compound; symmetry; system; theory; remark; result
the reaction I2* → 2 I* on Si-terminated tetragonal WSi2(112); -; -; harmonic transition-state theory on optB88-vdW//rev-vdW-DF2; "the same calculation in rev-vdW-DF2 missed its lab check on barriers; the saddle is mainly another motion than the bond's breaking"; "log10 of the forward rate constant in s⁻¹ (200 °C) 11.9; log10 of the forward rate constant in s⁻¹ (300 °C) 12.0; log10 of the forward rate constant in s⁻¹ (400 °C) 12.0; log10 of the backward rate constant in s⁻¹ (300 °C, per site at unit coverages) -5.8; log10 of the reaction probability per collision from the gas (300 °C) 0.0"
Y-doped tetragonal ZrO₂ (P42/nmc, 6.25% cation substitution, 1.56% of O sites vacant for charge compensation) with dopants sequentially filling adjacent cation planes perpendicular to the b axis of the polar phase; -; Zr₃₀Y₂O₆₃ cell at its equilibrium lattice parameters; r2SCAN+rVV10; this method missed its lab check; energy relative to the polar Pca21 phase 3.7 meV per formula unit
ZrO₂:C (Pca2₁, C on 3.12% of cation sites); -; zero external stress, single Zr₃₁CO₆₄ SQS cell, lowest-lying free (unconstrained) switching path found, 32-f.u. cell; HSE06 on r2SCAN+rVV10 geometries; not checked against measurements; switching barrier 56.9 meV per formula unit
bare Cu(111) versus 4H-SiC(0001), with one OH on each top Si atom; -; initial uptake of HfCl4 with no inhibitor, P_prec = 10 Pa; transition-state theory on optB88-vdW//r2SCAN+rVV10 (no better than guessing on published processes); "r2SCAN+rVV10 missed its lab check on sticking probabilities; first steps on ideal surfaces, not a film's selectivity; the limits are for a further step that takes 1 s or no time; this approach missed its lab check on selectivity"; "lower limit of log10 of the uptake rate on Cu(111) over that on hydroxylated SiC (150 °C) -8.1; lower limit of log10 of the uptake rate on Cu(111) over that on hydroxylated SiC (250 °C) -9.6; lower limit of log10 of the uptake rate on Cu(111) over that on hydroxylated SiC (350 °C) -10.6; upper limit of log10 of the uptake rate on Cu(111) over that on hydroxylated SiC (150 °C) 0.0; upper limit of log10 of the uptake rate on Cu(111) over that on hydroxylated SiC (250 °C) 0.0; upper limit of log10 of the uptake rate on Cu(111) over that on hydroxylated SiC (350 °C) 0.0"
C₇Re₂Sc₅; #65; DFT-r2SCAN optimised structure, c_0 < a_0 < b_0; LAK; -; "ballistic conductance per area (across the (001) plane) 0.271 ×10¹⁵ S/m²; ballistic conductance per area (across the (100) plane) 0.370 ×10¹⁵ S/m²; ballistic conductance per area (across the (010) plane) 0.0874 ×10¹⁵ S/m²; ballistic conductance per area (across the (110) plane) 0.327 ×10¹⁵ S/m²; ballistic conductance per area (across the (101) plane) 0.302 ×10¹⁵ S/m²; ballistic conductance per area (across the (011) plane) 0.267 ×10¹⁵ S/m²"
reaction RuOF⁺(g) → RuO(g) + F⁺(g); -; -; ωB97M-V//ωB97X-D3(BJ); not checked against measurements; dissociation energy at 0 K 13.10 eV
O* on Ru(0001) at an acac* precoverage of 1.9 nm⁻²; -; 1.59 nm² cell, acac: acetylacetonate; rev-vdW-DF2; "this method missed its lab check on clean surfaces; the clean surface's cell may differ in width"; change in adsorption energy from the clean surface (positive if weaker) 0.24 eV
a-SiO₂ with an OH site density of 4.1 sites/nm²; -; "reaction [C2H3O2]* + Hf(NMe2)4 → NMe2* + [C2H3O2]Hf(NMe2)3 (Hf(NMe2)4 = tetrakis(dimethylamido)hafnium) at a full inhibitor layer of acetic acid (bound by AcOH + OH* → C2H3O2* + H2O; 3.4 per nm²), less one molecule per cell,, slab cell with a surface area of 1.45 nm²"; r2SCAN+rVV10; "not checked against measurements; an unconfirmed saddle; one patch of a glass that a learned potential made; the slab has a lower form"; "transition-state energy (relative to the separated reactants) -0.61 eV; activation barrier (from the adsorbed state) 0.40 eV"
substitutional Co on the Si site at the CoSi₂(111)/3C-SiC(111) coincidence interface (both sides Si-terminated); -; interface supercell with 9:13 surface cells, twist 13.9°, SiC strain components 1.5% and 1.5%, 1 antisite atom per 1.10 nm²; RPBE; "the same calculation in r2SCAN missed its lab check; an idealized interface, with no sites tried inside the SiC"; Rice-Wang change in the work of separation per antisite atom (negative if embrittling) (antisite atom on the CoSi2 fracture surface) -0.94 eV
Hf₀.₅Zr₀.₅O₂:Ce (Pca2₁, Ce on 12.5% of cation sites); -; coherently strained (001) film, -2% biaxial, disorder represented by one Hf₁₄Zr₁₄Ce₄O₆₄ quasirandom cell, single ferroelectric domain, 1-axis long, 3-axis parallel to the fluorite-referenced polarization; r2SCAN+rVV10; not checked against measurements; "elastic constant C11 425 GPa; elastic constant C22 396 GPa; elastic constant C33 416 GPa; elastic constant C23 156 GPa; elastic constant C13 148 GPa; elastic constant C12 193 GPa"
amorphous multicomponent oxide with In, Ga and Zn cations in a mole ratio of 1:1:4; -; "O atom (neighbours Zn at 1.93 Å (which has 4 O), Zn at 1.95 Å (4 O), Zn at 1.99 Å (4 O), Zn at 2.03 Å (3 O); 2.96 Å from the defect) at an O vacancy (charge 0; the missing O was bonded to 1 In, 1 Ga and 1 Zn; nearest metals In at 1.1 Å, Zn at 1.8 Å, Ga at 2.9 Å, Zn at 3.1 Å and Zn at 3.3 Å), 1 eV broadening applied, energy calibrant: measured ZnO peak"; LAK with a full core hole on r2SCAN geometries; "such values missed their lab check; a learned potential made the glass"; "onset of the O K-edge absorption (where the cross-section reaches 0.25 Mb) 531.83 eV; centroid of the O K-edge absorption (over 528 to 548 eV) 538.46 eV; peak energy of the O K-edge absorption (1st of 2 peaks) 535.4 eV; peak energy of the O K-edge absorption (2nd of 2 peaks) 546.1 eV"
clean (100) surface of tungsten; -; one impact of a neutral 8 eV He atom, incident along the normal, on a line that passes 0.53 Å from W at the top and 1.73 Å from W 1.5 Å below the top, slab at 0 K, at the moment of the greatest force on the projectile; PBEsol on r2SCAN geometries; "not checked against measurements; one trajectory, not a mean"; potential energy (relative to the slab at rest and the projectile far away) 6.55 eV
trivalent silicon defect (neighbors: 2 Ge + 1 Si) near the interface of Si-lattice-matched strained Si₀.₇₅Ge₀.₂₅(001) with a HfO₂-on-SiO₂ dielectric; -; 0.6 Å into the Si0.75Ge0.25 from interface 4, the lower (001) face of Si0.75Ge0.25 against SiO2, total charge 0, reaction: Si-H → bare Si + H on a nearby anion; r2SCAN + harmonic transition-state theory; "one path at one site in one model; only H's modes are counted; no tunnelling; the same calculation in HSE06 missed its lab check"; "kinetic isotope effect on the forward rate, hydrogen over deuterium (at 125 °C) 0.7; kinetic isotope effect on the forward rate, hydrogen over deuterium (at 400 °C) 1.0"
Si(nPr)Cl3 adsorbed on bare β-Mo2N(001); -; associative (non-dissociative) adsorption at 0.69 nm⁻²; r2SCAN+rVV10; "the surface is metastable, as it has a lower form; at best metastable, as a reacted form is lower in r2SCAN+rVV10; a bond of the surface opens"; "deformation energy of the surface 1.13 eV; deformation energy of the adsorbate 3.16 eV; interaction energy of the deformed adsorbate and surface -6.39 eV; nonlocal dispersion term of the adsorption energy -0.74 eV"
gaseous Zn(dmae)2⁻; -; doublet, anion of: bis(2-dimethylaminoethoxo)zinc; ωB97X-D3(BJ); the ion is at best metastable; "Zn-O distance (center to ligand) 1.997 Å; Zn-N distance (center to ligand) 2.369 Å; N-Zn-N angle 159 degrees; smallest N-Zn-O angle 81 degrees; largest N-Zn-O angle 87 degrees; O-Zn-O angle 111 degrees"
NiPTa; #62; after r2SCAN structural relaxation, unit cell with b < a < c; r2SCAN with spin–orbit coupling; -; ballistic conductance per area (across the (111) plane) 0.119 ×10¹⁵ S/m²
clean CoSi₂(111) surface with Si–Co–Si trilayer termination; -; O atom (bonded to H and C) of intact adsorbed EtCOOH, adsorption density 0.91 nm⁻²; RPBE ΔSCF on r2SCAN+rVV10 geometries; "its lab check passed, but had no case like this; at best metastable, as a reacted form is lower"; core-level O 1s binding energy (from the Fermi level, calibrated to one measured line) 533.34 eV
isolated K⁰–Rb⁰ atom pair; -; lowest electronic state identified; scalar-relativistic r2SCAN; -; energy of the next electron configuration found above the lowest (3.5 Å apart) 0.62 eV
CH₃N(C)CH₂CH₂N adsorbate on the Al/Ni-terminated NiAl(110) facet; -; -; optB88-vdW//rev-vdW-DF2; the same calculation in rev-vdW-DF2 missed its lab check; formation energy (against CH4(g), NH3(g) and H2(g)) 4.34 eV
AlBr₂Cl adsorbate on the Al/Sc-terminated Al₃Sc(111) facet; -; -; rev-vdW-DF2; this method missed its lab check on binding energies; "harmonic free energy of adsorption at 10 Pa (200 °C) -0.73 eV; harmonic free energy of adsorption at 10 Pa (300 °C) -0.48 eV; harmonic free energy of adsorption at 10 Pa (400 °C) -0.23 eV"
Al₃Ru₂; #139; Fᵢ defect, ground-state configuration, F adjacent to 3 Al and 1 Ru; r2SCAN; rough, from a coarse k-mesh; relaxation volume 12.6 Å³
amorphous In-Ga oxide (In:Ga = 3:1); -; "In atom (bonded to 6 O; 2.89 Å from the defect) at an O vacancy holding two H (charge +2; as one H on metal and a hydroxyl; the missing O was bonded to 1 In and 2 Ga; nearest metals In at 1.8 Å, Ga at 1.8 Å, Ga at 2.7 Å, Ga at 2.9 Å and Ga at 3.5 Å)"; HSE06 on r2SCAN geometries; "such values missed their lab check, which had only other elements; a learned potential made the glass"; quadrupole coupling C_Q of ¹¹⁵In -124 MHz
the reaction CH3C(O)NC* → CH2C(O)NC* + H* on Ni(111); -; -; r2SCAN+rVV10//rev-vdW-DF2; not checked against measurements; reaction energy (each species adsorbed separately) 0.55 eV
amorphous InGaZnO4; -; "Zn atom (bonded to 5 O; 3.15 Å from the defect) at an O vacancy (charge 0; the missing O was bonded to 2 Ga and 1 Zn; nearest metals Ga at 1.6 Å, Zn at 1.6 Å, Ga at 1.7 Å, Zn at 3.1 Å and In at 3.3 Å)"; r2SCAN; "not checked against measurements; a learned potential made the glass; with the core hole its sign may differ"; "initial-state Zn 1s binding-energy shift (relative to its element's mean in the defect-free film) 0.10 eV; initial-state Zn 1s binding-energy shift (relative to the same atom without the defect) 0.26 eV"
gas-phase reaction SiF3(NHiPr) → SiHF3 + HN=CMe2; -; -; transition-state theory on ωB97M-V//PBE0-D3(BJ); not checked against measurements; "log10 of the high-pressure rate constant in s⁻¹ (200 °C) -19.0; log10 of the high-pressure rate constant in s⁻¹ (300 °C) -13.5; log10 of the high-pressure rate constant in s⁻¹ (400 °C) -9.6"
the gas-phase protolysis Al(C2H5)3 + N2H4 → Al(NH2NH)(C2H5)2 + C2H6; -; -; r2SCAN-D4//ωB97X-D3(BJ); the same calculation in ωB97M-V missed its lab check on activation energies; activation enthalpy at 298 K (from separated reactants, singlet path) -9.6 kJ/mol
gaseous FeI(CO)3; -; name: tricarbonyliodoiron; binary-encounter-Bethe (BEB) theory on Hartree-Fock orbitals with an ωB97M-V threshold; "not checked against measurements; Hartree-Fock's electronic state may differ from DFT's; a ground state's spin is unsure"; "total electron-impact ionization cross section at 10 eV 0.440 Å²; total electron-impact ionization cross section at 12 eV 1.56 Å²; total electron-impact ionization cross section at 15 eV 3.23 Å²; total electron-impact ionization cross section at 20 eV 5.68 Å²; total electron-impact ionization cross section at 30 eV 10.1 Å²; total electron-impact ionization cross section at 50 eV 14.0 Å²"
loss of one Br atom from adsorbed AlH₂Br to the surface, forming AlH₂* and Br*, on Al-terminated Al₃Ta(110); -; -; optB88-vdW//rev-vdW-DF2; the same calculation in rev-vdW-DF2 missed its lab check; "activation barrier from the adsorbed reactant 0.56 eV; energy of the transition state relative to the gas-phase reactant -1.57 eV"
2H-MoS₂:N (P63/mmc, 6.25% S-site substitution, [N] = 2.3×10²¹ cm⁻³); -; ordered uncharged dopants in a bulk layered crystal, r2SCAN+rVV10-optimized lattice of the undoped material, spin-orbit effects ignored; LAK on r2SCAN+rVV10 geometries; "not checked against measurements; its carriers are neither clearly free nor bound"; "shift on doping of the lowest level into which the conduction band edge splits 0.066 eV; spectral weight of the lowest level into which the conduction band edge splits 41 %; shift on doping of the second-lowest level into which the conduction band edge splits 0.170 eV; spectral weight of the second-lowest level into which the conduction band edge splits 22 %; shift on doping of the third-lowest level into which the conduction band edge splits 0.266 eV; spectral weight of the third-lowest level into which the conduction band edge splits 21 %"
elementary step CHCHCHCHC* → CHCHCH* + CHC* on IrAl(110) with mixed Al/Ir termination; -; -; RPBE//rev-vdW-DF2; -; activation barrier from the adsorbed reactant 0.88 eV
the gas-phase dissociation Hf(OEt)2 → Hf(OEt) + OEt; -; -; B2GP-PLYP-D3(BJ)//ωB97X-D3(BJ); "not checked against measurements; a structure keeps a stray imaginary mode"; bond dissociation energy at 0 K 5.29 eV
H-transfer step from adsorbed SiHF to the Mo(321) surface, SiHF* → SiF* + H*; -; -; optB88-vdW//rev-vdW-DF2; not checked against measurements; reaction energy (each species adsorbed separately) -0.49 eV